Simulation summary

[PBEsol+DMFT] C5 Ti1 Zr4 [#139]: computed band gap = 0.0 eV
[HSE06] Rh1 Sn1 Zn1(110) [#216], t_film = 6.4 Å: computed band gap = 0.0 eV
[HSE06] Ir1 Ni1 O6 Sr2(100) [#87], t_film = 5.5 Å: computed band gap = 1.2 eV
[HSE06] Mg1 Rh2 Ta1 [#139]: computed band gap = 0.0 eV
[r2SCAN] Fe2 Rh1 Zr3, slab model of the (110) surface, ~9 Å thick ({110} of the parent cubic lattice): computed band gap = 0.0 eV
[mTASK] Al4 Pd1 Si1 [#166]: computed band gap = 0.0 eV
[HSE06] Sc1 Zr8, slab model of the (101̄0) surface, ~7 Å thick ({11-20} of the parent hexagonal lattice), outermost Zr replaced by Hf: computed band gap = 0.0 eV
[HSE06] Mg3RhGa2 [Immm]: computed band gap = 0.0 eV
[HSE12] Al3 As1 In1 P3 [#6]: computed band gap = 2.6 eV
[HSE06] Pt3 V1(311) [#221], t_film = 4.7 Å: computed band gap = 0.0 eV
[HSE06] Ag1 Mg1 Sr1, slab model of the (100) surface, film thickness ~9 Å, plane indexed on the ordered lattice: computed band gap = 0.0 eV
[LDA] Ga3 Y1 Zn1(100) [#107], t_film = 8.3 Å: computed band gap = 0.0 eV
[r2SCAN+D3(BJ)] Hf4 S10 Zr1 [#12], freestanding sheet, 2 layers thick: computed band gap = 1.5 eV
[LDA] marcasite-type cobalt diselenide(010), t_film = 8.6 Å: computed band gap = 0.0 eV [experiment: bulk CoSe2 (phase not stated): band gap = 0 eV (a metal, no gap)]
[r2SCAN+D4] Na5Cl4Br [C2/m], (110) surface, 11.4 Å film: computed band gap = 5.0 eV
[HSE06] γ-copper iodide(110) [#216], t_film = 8.4 Å: computed band gap = 3.0 eV [experiment: bulk CuI (F-43m): band gap = 2.95 eV (298 K)]